Calculated properties

## α-cristobalite SiO2(101) with 4.9 single silanols per nm², etch step (*NH)SiF3 + HCl(g) → *NH2 + SiClF3(g) (HCl breaking the last Si-N back bond), 1.63 nm² cell
HSE06-D3(BJ)//r²SCAN+rVV10 with a ωB97M-V cluster correction results
remark: not checked against measurements; the reference surface relaxed to a lower form
energy of adsorption before reaction (negative = favourable): -0.40 eV
energy of the separated products relative to the separated reactants: 0.06 eV
adsorbed product complex energy with respect to the isolated reactants: -0.25 eV
E_des of the gaseous product: 0.31 eV